We ran r2SCAN on cristobalite-like boron phosphate and found that its highest longitudinal piezoelectric constant e is 0.26 C/m2, its largest longitudinal piezoelectric charge coefficient is 1.8 pC/N, its highest piezoelectric d constant for shear deformation is 5.5 pC/N, its absolute value of the hydrostatic piezoelectric charge coefficient is 0.0 pC/N, its maximum g33 over all directions is 40.9 mV m/N and its largest squared electromechanical coupling coefficient for thickness vibration is 0.9 %.

We ran r2SCAN+rVV10 on trigonal Au₆Cs₄S₅ [No. 157] and found that its F_vib(50 K) is 22 meV atom⁻¹, its F_vib(100 K) is 12 meV atom⁻¹, its F_vib(200 K) is -20 meV atom⁻¹, its F_vib(298 K) is -64 meV atom⁻¹, its F_vib(600 K) is -241 meV atom⁻¹ and its F_vib(1000 K) is -535 meV atom⁻¹.

When CaPtIn2 [Cmcm] is calculated with r2SCAN, the intraband plasma frequency Ωp is 4.9 eV, the ⟨v_F²⟩^(1/2) is 0.73 ×10⁶ m/s, the total density of states at EF (spin up + spin down) is 0.39 per eV per atom, the electron-phonon interaction constant λel-ph is 0.31, the transport electron-phonon coupling constant is 0.30 and the median phonon energy weighted by α_tr²F(ω)/ω is 12 meV.

When trigonal scandium(III) sulfide (Sc₂S₃) [No. 164] (600 K) is calculated with r2SCAN+rVV10, the lattice thermal conductivity along the a axis within a single 100 nm grain is 3.6 W/(m K), the phonon thermal conductivity in the b direction inside one 100 nm grain is 3.6 W/(m K) and the lattice thermal conductivity along the c axis within a single 100 nm grain is 0.57 W/(m K).